Within r2SCAN+rVV10, CaAgSb [P6₃mc] is found to have a phonon contribution to the Helmholtz free energy (T = 50 K) of 21 meV atom⁻¹, a phonon contribution to the Helmholtz free energy (T = 100 K) of 15 meV atom⁻¹, a phonon contribution to the Helmholtz free energy (T = 200 K) of -11 meV atom⁻¹, a phonon contribution to the Helmholtz free energy (T = 298 K) of -49 meV atom⁻¹, a phonon contribution to the Helmholtz free energy (T = 600 K) of -209 meV atom⁻¹ and a phonon contribution to the Helmholtz free energy (T = 1000 K) of -481 meV atom⁻¹.
CdSb₂ [I4₁22] was studied in r2SCAN+rVV10, where its phonon contribution to the Helmholtz free energy (T = 50 K) equals 17 meV atom⁻¹, its phonon contribution to the Helmholtz free energy (T = 100 K) equals 9 meV atom⁻¹, its phonon contribution to the Helmholtz free energy (T = 200 K) equals -22 meV atom⁻¹, its phonon contribution to the Helmholtz free energy (T = 298 K) equals -65 meV atom⁻¹, its phonon contribution to the Helmholtz free energy (T = 600 K) equals -241 meV atom⁻¹ and its phonon contribution to the Helmholtz free energy (T = 1000 K) equals -534 meV atom⁻¹.